{"formula": "amorphous SiO₂ with 4.1 OH nm⁻² after the reaction O-H* + MoO₂Br₂ → O-MoO₂Br* + HBr", "case": "reaction MoO2Br* + H2 → MoHO2* + HBr, 1.45 nm² cell, gas at 10 Pa", "xc": "transition-state theory on ωB97M-V//r²SCAN+rVV10", "remark": "not checked against measurements; no saddle was found; one patch of a glass that a learned potential made; the reference surface relaxed to a lower form; the slab has a lower form", "log10 of net reaction events per site per second at 150 °C, disregarding competing reactions": -10.4, "log10 of net reaction events per site per second at 250 °C, disregarding competing reactions": -7.8, "log10 of net reaction events per site per second at 350 °C, disregarding competing reactions": -6.0, "log10 of net reaction events per site per second at 450 °C, disregarding competing reactions": -4.7}
{"formula": "gas-phase dissociative ionization e⁻ + CoCp(CO)(N2) → CoCp(N2)⁺ + CO + 2 e⁻", "xc": "ωB97M-V//ωB97X-D3(BJ)", "remark": "not checked against measurements; far from the other functionals; a ground state's spin is unsure", "0 K thermochemical threshold energy [eV]": 7.71}
{"formula": "TiN(111) terminated by a full O overlayer where the next N plane would sit, with one H per three O", "case": "reaction O-H* + MoCp2H2 → O-MoH(C5H5)2* + H2 (MoCp2H2 = bis(cyclopentadienyl)dihydridomolybdenum), 0.93 nm² cell, gas at 10 Pa", "xc": "transition-state theory on r²SCAN+rVV10", "remark": "this method missed its lab check on sticking probabilities; from a constrained structure, not a true saddle; with estimated vibrations", "Arrhenius Ea of the reaction from the adsorbed state at 250 °C [eV]": 1.34, "log10 of the attempt frequency for reaction from the adsorbed state in s⁻¹ at 250 °C": 12.7, "log10 of the forward rate constant from the adsorbed state (s⁻¹) at 250 °C": -0.1, "decadic logarithm of the reaction probability per incident molecule at 250 °C": -8.4}
{"formula": "the aqueous equilibrium [AuBr2(H2O)2]⁺ + Br⁻ ⇌ [AuBr3(H2O)] + H2O", "xc": "DLPNO-CCSD(T)/CBS//B3LYP-D4 plus ωB97M-V/SMD solvation with no outer waters", "remark": "the same calculation in ωB97M-V/SMD missed its lab check; the method's mean absolute error on like measurements is 9.5 log units", "log10 of the association constant at 25 °C": 20.8}